Calculated properties

A C atom (in C8H20HfN2; bonded to 2 H, N and C; C-N 1.45 Å, C-C 1.53 Å) of the adsorbed product of the step O-Hf(NEt2)3* + H → O-Hf(NEt2)2* + HNEt2 (earlier: Hf(NEt2)4 binds at O-H and loses NEt2 as HNEt2) on α-cristobalite SiO2(101) with 4.9 single silanols per nm² (coverage 0.61 per nm²) was studied in r2SCAN+rVV10 (remark: the product may have lower forms), where its minimum bond distance r_min(C–H) equals 1.10 Å, its largest bond length d(C–H) equals 1.12 Å and its z − z(top heavy atom of the adsorbate-free surface) equals 3.3 Å.
Within HSE06 + transition-state theory with a kT/h prefactor, Si DB with Si_2O backbonding near the Al2O3/Si(001) interface (0.6 Å into the Si from interface 1, the upper (001) face of Si against Al2O3, total charge 0, reaction: Si-H → bare Si + H on a nearby anion) (remark: one path at one site in one model; this method missed its lab check) is found to have a common logarithm of the forward rate coefficient in s⁻¹, with zero-point correction, at 125 °C of -11.1 and a common logarithm of the forward rate coefficient in s⁻¹, with zero-point correction, at 400 °C of -1.1.
wurtzite AlN co-doped with Ca (16.7% of cation sites) and Si (16.7% of cation sites) ((0001) film at -3% biaxial strain, one quasi-random Al32Ca8Si8N48 cell, uniform polarization reversal through the layered hexagonal structure) was studied in HSE06 on r2SCAN+rVV10 geometries, where its calculated energy gap (at the transition state) equals 2.50 eV.
Within r2SCAN ΔSCF on r2SCAN+rVV10 geometries, a surface Zn atom (bonded to 4 O; 1.3 Å below the adsorbate-free surface's top heavy atom; one of 3 alike) beside intact adsorbed Hf(NMe2)4 on hydroxylated wurtzite ZnO(0001), with 5.6 bridging OH per nm² (coverage 0.92 per nm²) (remark: its lab check passed, but had no case like this; the slab has an unscreened polarization field; the slab's own field lowers the top's lines by roughly 0.2 eV against the substrate's; its calibration, in a metal, may not carry over; a bond of the surface opens; less sure, as electrons probably drifted into a level that the hole pulls down) is found to have an EB(Zn 2p3/2) (adsorbate-free surface E_vac = 0, calibrated to one experimental line) of 1024.55 eV.
A Si atom (bonded to 1 H at 1.48 Å, 2 Si at 2.34 to 2.36 Å and 1 Ge at 2.39 Å; bonded to the added H; 1.5 Å into the Si0.75Ge0.25 from the Si0.75Ge0.25/SiO2 interface at the channel's upper face) at a Si vacancy with added 3 H (charge 0; spin moment 1 μB; 2.9 Å into the Si0.75Ge0.25 from the Si0.75Ge0.25/SiO2 interface at the channel's upper face) in a stack of HfO2/SiO2 dielectric stack on the (001) surface of Si0.75Ge0.25 constrained in plane to the Si lattice constant was studied in HSE06 ΔSCF (remark: atoms' shifts narrowly missed their lab check; one small model of the interface; the alloy is an ordered stand-in; the mean of any spin-split line; the frozen core made Si's shifts 12% too large in test molecules), where its Si 2p CLS vs. the same atom with the defect absent equals -0.07 eV.
Within PBEsol, the band of the torsion of CH3 bonded to three Mo (mixed with the rock of CH3 bonded to three Mo; one mode per cell) at the reacting site after the step AlMe2(OiPr) → AlMe(OiPr)* + Me* on bare Mo(110) (1.1 nm² cell) (remark: not checked against measurements; the product may have lower forms) is found to have an out-of-plane IR intensity per cell of 0.0 km/mol.
Within HSE06 (relaxed in HSE06), a V_O filled by two H in amorphous Ga-Zn-O, Ga:Zn = 1:5 (remark: a learned potential made the glass; not checked against measurements) is found to have a site-to-site standard deviation of the H incorporation energy into the vacancy from H2 gas, per H, q = 0 (empty) and q = 0 (filled), EF at the CBM of 0.24 eV and a site-to-site standard deviation of the H incorporation energy into the vacancy from H2 gas, per H, q = +2 (empty) and q = 0 (filled), EF at the CBM of 0.35 eV.
an additional O atom in a-W36Si14N50 (in one cell, at the highest saddle of the easiest endless path, with nearby atoms Si 1.64, Si 1.66, N 2.16 Å away, without zero-point energy) was studied in r2SCAN (remark: not checked against measurements; for H in metallic glasses such barriers are mostly above the measured ones; a learned potential made the glass), where its energy barrier to diffusion E_diff equals 4.21 eV.
Within HSE06 on r2SCAN geometries, an O atom (bonded to 2 Ga and 2 Zn; 2.43 Å from the defect) at an O vacancy (charge +2; the missing O was bonded to 4 Zn; nearest metals Zn at 2.3 Å, Zn at 2.5 Å, Zn at 2.7 Å, Zn at 2.7 Å and Ga at 3.3 Å) in Ga-Zn-O in the amorphous phase (Ga:Zn at. ratio 1:1) (remark: such values missed their lab check; a learned potential made the glass) is found to have an oxygen-17 quadrupolar coupling C_Q of 3.03 MHz.
Al(CH3)ClF on aluminum-terminated D0₂₃-structured ZrAl3(110) was studied in detailed balance with unit sticking on optB88-vdW//rev-vdW-DF2 (remark: the same calculation in rev-vdW-DF2 missed its lab check on binding energies), where its log10 of the rate constant for desorption in s⁻¹ at 200 °C equals -3.1, its log10 of the rate constant for desorption in s⁻¹ at 300 °C equals 0.4 and its log10 of the rate constant for desorption in s⁻¹ at 400 °C equals 2.9.
The F_O-Y_Hf associate in ordered Hf0.5Zr0.5O2 (Pc) (polar orthorhombic phase, Hf and Zr in alternate (001) planes, charge -1, spin 1/2, on the O site with 1 Hf and 2 Zr at a mean 2.11 Å, about C1 symmetry, nucleus: Zr with 7 O at 2.07 to 2.21 Å, 3.31 Å from the atom with the most spin) was studied in HSE06 (remark: hardly checked against measurements for such a metal; this charge is never the stable one; much of the isotropic part may be the PAW potential's error; the isotropic part is numerically unsure by about 3 MHz; the orbital term is left out, and may be large; the isotropic part lacks core polarization), where its ⁹¹Zr hyperfine interaction tensor eigenvalue closest to zero equals 11.9 MHz, its ⁹¹Zr principal hyperfine coupling constant of intermediate magnitude equals 20.0 MHz and its zirconium-91 principal hyperfine coupling (largest in magnitude) equals 23.7 MHz.
Within r2SCAN, ZrO2:(La,Mo) in the polar Pca2₁ phase, on 12.5% and 6.25% of cation sites respectively (stress-free, one quasi-random Zr26La4Mo2O64 cell, single domain, axis 1 the long one and 3 along the polarization as counted from fluorite) (remark: not checked against measurements) is found to have a piezoelectric tensor component e33 of -2.29 C m⁻², a piezoelectric tensor component e31 of -3.37 C m⁻², a piezoelectric tensor component e32 of -2.12 C m⁻², a piezoelectric tensor component e15 of -0.32 C m⁻² and a piezoelectric tensor component e24 of 0.55 C m⁻².
the gas-phase reaction Hf(CH3CH(CH3)O)4 + SiH3NHSiH3 → Hf(CH3CH(CH3)O)3(N(SiH3)2) + CH3CH(CH3)OH (second reactant: a molecular model of an imide bridge; surface modeled: silicon nitride) was studied in PBE0-D3(BJ)//ωB97X-D3(BJ) (remark: not checked against measurements), where its enthalpy of reaction at 298 K equals 35.2 kJ/mol.
Within DD-r2SCAN, C on O's site next to Zn on In's site in bixbyite In2O3 (Ia-3) (in its lowest form at each charge) (remark: not checked against measurements) is found to have a defect relaxation volume in charge state +3 at EF = E_VBM of 11.4 Å³, a relaxation volume for q = +3, EF at the CBM of 28.5 Å³, a lowest (most negative or least positive) strain derivative of the formation energy among defect orientations, (001) biaxial tension, charge state +3, Fermi level at the valence band maximum of -187 meV/%, an upper bound over defect orientations of the formation energy change per unit tensile biaxial strain in the (001) plane, charge +3, Fermi level at VBM of -29 meV/%, a strain derivative of the defect formation energy for uniaxial stress along [110] (tensile strain positive), charge state +3, EF at the VBM, minimum over defect orientations of -87 meV/% and an upper limit over orientations of the formation energy vs. tensile strain slope, uniaxial stress along [110], charge +3, Fermi energy at the valence band edge of 8 meV/%.
Within harmonic transition-state theory on optB88-vdW//rev-vdW-DF2, the reaction Ni(tmeda)Cl* + AlH(CH3)2Cl* → NiH(tmeda)Cl* + Al(CH3)2Cl* on Al-terminated NiAl(100) (tmeda: tetramethylethylenediamine) (remark: the same calculation in rev-vdW-DF2 missed its lab check on barriers; a bond is so stretched that an adsorbate may be little more than its pieces; the barrier may be far too high, as the path may not begin at the reactant's lowest pose; no saddle, as the path falls straight to the products) is found to have a base-10 logarithm of the per-site forward rate constant in s⁻¹ at 200 °C and unit coverages of 6.8, a base-10 logarithm of the per-site forward rate constant in s⁻¹ at 300 °C and unit coverages of 7.6 and a base-10 logarithm of the per-site forward rate constant in s⁻¹ at 400 °C and unit coverages of 8.3.
An O atom (bonded to 1 In and 2 Zn; 2.73 Å from the defect) at an O vacancy holding two H (charge 0; as two H on metals; the missing O was bonded to 2 In and 2 Zn; nearest metals Zn at 1.9 Å, In at 2.4 Å, Zn at 2.6 Å, In at 2.8 Å and Zn at 3.0 Å) in In-Zn-O in the amorphous phase (In:Zn at. ratio 1:2) was studied in r2SCAN (remark: not checked against measurements; a learned potential made the glass; with the core hole its sign may differ), where its initial-state O 1s core-level binding energy shift relative to the O average in the defect-free film equals -0.25 eV and its initial-state ΔBE(O 1s) vs. the same atom without the defect equals -0.24 eV.
A C atom (in a molecule with no bond to the surface; bonded to H, 2 C and Hf; one of 5 alike) of intact adsorbed HfCp(NMe2)3 on bare MgO(100) surface (coverage 0.71 per nm²) was studied in r2SCAN on r2SCAN+rVV10 geometries, where its ground-state Bader charge of C equals -0.13 e, its Bader charge on core-ionised C, counting the hole's positive charge equals -1.26 e, its increase in the adsorbate's Bader electron population with the core hole (an overestimate of the charge transfer) equals 0.11 and its spread of the C 1s initial-state shifts across like atoms (highest minus lowest) equals 0.10 eV.
K_V in V2N (P-31m) (rich limits set by the pure elements or spontaneous vacancies, ignoring other compounds) was studied in r2SCAN (remark: not checked against measurements), where its K impurity formation energy in the V-rich limit, referenced to bulk K equals 7.18 eV and its K impurity formation energy in the N-rich limit, referenced to bulk K equals 5.53 eV.
V_Si near the interface of HfO2/SiO2 on Si0.5Ge0.5(001) strained to Si (7.4 Å into the Si0.5Ge0.5 from interface 1, the upper (001) face of Si0.5Ge0.5 against SiO2, at a site bonded to 4 Si) was studied in HISS (remark: one site in one model; the defect moves or rebonds away from this site; its rebonding leaves an atom further out short of a bond; not converged with the cell's size; the same calculation in HSE06 missed its lab check), where its ε(+1/-2) − E_VBM, Si0.5Ge0.5 equals 0.41 eV.
Within r2SCAN+rVV10, one adsorbed Ge atom on an Al(111) substrate is found to have a nearest-neighbor Al distance at the saddle point of the minimum-barrier hop of 2.47 Å, a height above the topmost atom of the clean surface at the saddle point of the lowest-barrier hop of 1.74 Å and an abs(ms) of the adatom from Hirshfeld partitioning, saddle point of the lowest-barrier hop of 0.00 μB.
SiClF2* → SiClF* + F* on the Mo/Si-terminated (110) surface of tetragonal MoSi2 was studied in r2SCAN+rVV10//rev-vdW-DF2 (remark: not checked against measurements), where its ΔEr (each adsorbed species calculated separately) equals 0.62 eV.
The reaction Sn-O + HBr → Sn-Br + H-O of one molecule with one Sn-O bond in amorphous SnO2 (at one 2.23 Å bond picked for a low transition state, with the attacked Sn bonded to 6 O, and the leaving O to 3 Sn at angles of 99° and 147° to the bond, in the product) was studied in r2SCAN+rVV10 (remark: a learned potential made the glass; other bonds change too; the molecule splits at another bond first), where its Sn···O separation of the attacked centre and the leaving atom equals 2.74 Å, its distance of the molecule's bromine atom from the attacked tin atom equals 2.69 Å, its d(Br_molecule–H_transferred) equals 3.31 Å and its leaving O–transferred H separation equals 0.99 Å.
Within r2SCAN with semicore states, an O atom (bonded to 2 In and 2 Zn at 1.95 to 2.29 Å) in In-Zn-O in the amorphous phase (In:Zn at. ratio 2:1) (defect-free, quenched sample 4) (remark: such values missed their lab check; a learned potential made the glass) is found to have an oxygen-17 quadrupolar coupling C_Q of 1.51 MHz.
Within r2SCAN+rVV10, C on Pb's site in rock-salt PbSe (Fm-3m) is found to have a nearest-neighbor C-Se distance (charge state +2) of 1.86 Å, an off-center displacement of C (charge state +2) of 1.43 Å, a nearest-neighbor C-Se distance (charge state +1) of 1.90 Å and an off-center displacement of C (charge state +1) of 1.27 Å.
Pd_i in ordered ZnSe0.25S0.75 (P-43m) (an ordered alloy, with the pure elements as reservoirs) was studied in HSE06 (remark: a lower state may be missing; a hybrid suits this metal reservoir poorly; not checked against measurements), where its defect formation energy at mid-gap equals 1.45 eV, its favored charge state for the Fermi level at the gap center equals 0.00 e, its formation energy in the +2 charge state with the Fermi level at the valence band maximum equals 0.36 eV, its formation energy in the +1 charge state with the Fermi level at the valence band maximum equals 0.49 eV and its formation energy in the 0 charge state with the Fermi level at the valence band maximum equals 1.45 eV.
Within a mean-field microkinetic model on RPBE//rev-vdW-DF2 (worse than guessing on published processes), thermal ALD of CuAl2 on Al/Cu-terminated θ-CuAl2(101) from [CuI]3, then AlH3(N(CH3)3) (doses: 10 Pa for 2 s then 100 Pa for 10 s, with 5 s purges) (remark: this model missed its lab check; growth may be false or begin too cold, as the functionals may put it too far downhill; growth from the precursor alone may be false; some by-products' volatility is assumed; saturation is unsure, as dense layers rebuild the surface; unlimited, CVD-like growth from an endless supply of gas; the amount may depend on the film's assumed reach; the co-reactant alone keeps depositing its own metal) is found to have a net Al gain per ALD cycle at a substrate temperature of 100 °C of 120 atoms/nm² and a net Cu gain per ALD cycle at a substrate temperature of 100 °C of 64 atoms/nm².
the Cl dopant at the O site of amorphous In-Ga-O with cation ratio In:Ga = 1:2 (mean over sites) was studied in r2SCAN (remark: a learned potential made the glass; not checked against measurements; a lower hop is often missed; one hop doesn't show how mobile it is), where its lowest Cl hopping barrier, q = +1 equals 1.91 eV.
A surface O atom (bonded to H and 2 Hf; 0.1 Å below the adsorbate-free surface's top heavy atom) beside reacted hexafluoroacetylacetone (enol) (split into C5HF6O2 (on Hf) and H (on O)) on fluorinated monoclinic HfO2(001), with 7.6 bridging F per nm² (coverage 0.95 per nm²) was studied in HSE06 ΔSCF on r2SCAN+rVV10 geometries (remark: its lab check passed, but had no case like this; one of several forms of this termination; the surface is metastable, as it has a lower form; other products may be lower), where its EB(O 1s) (adsorbate-free surface E_vac = 0, calibrated to one experimental line) equals 538.42 eV and its EB(O 1s) − EB(substrate O 1s) equals 1.94 eV.
Within PBEsol + harmonic transition-state theory on rescaled r2SCAN geometries and vibrations, S migration by the interstitial mechanism in Ru (P63/mmc) (in the fastest direction, within the (001) plane) (remark: not checked against measurements; the small cell strains the interstitial, raising its energy; the small cell strains the saddle, raising its energy; most of the impurity would be trapped at vacancies, so a measured diffusivity would be lower) is found to have a log10 diffusivity (m²/s, T = 100 °C) of -19.3, a log10 diffusivity (m²/s, T = 400 °C) of -13.5, a log10 diffusivity (m²/s, T = 800 °C) of -10.7, a diffusion activation energy Q (from the slope of the Arrhenius plot at 400 °C) of 0.97 eV and a common logarithm of the diffusion frequency factor D₀ in m²/s at 400 °C of -6.2.
Within PBEsol, the band of the Ge-Si stretch of SiH3 bonded to Ge (one mode per cell) at the reacting site after the step SiH4(g) → SiH3* + H* (at two bonded surface atoms (bare Ge and bare Ge)) on otherwise hydrogen-terminated Si(110) surface (1.3 nm² cell) (remark: the product may have lower forms) is found to have an average length of the bonds undergoing the stretching vibration of 2.386 Å.
Within optB86b-vdW, the AbbA BccB-to-AbbA CaaC sliding path of the S-In-In-Se-Se-In-In-S (bottom to top) In2SSe bilayer of GaSe-type layers (sites lettered from the bottom, anions in capitals) (remark: not checked against measurements; sensitive to the choice of valence shells) is found to have a line energy of a shear domain wall in the Frenkel-Kontorova model of 0.617 eV/nm, a tensile domain wall energy (Frenkel-Kontorova model) of 1.028 eV/nm and a Frenkel–Kontorova width of a tensile-type domain wall of 5.86 nm.
Within HSE06, Bi_Se in rhombohedral InSe (on the 3a site with 3 In neighbours at a mean 2.65 Å) is found to have a nearest-neighbor Bi-In distance (charge state 0) of 2.82 Å, an off-center displacement of Bi (charge state 0) of 0.41 Å, a nearest-neighbor Bi-In distance (charge state -1) of 2.81 Å and an off-center displacement of Bi (charge state -1) of 0.49 Å.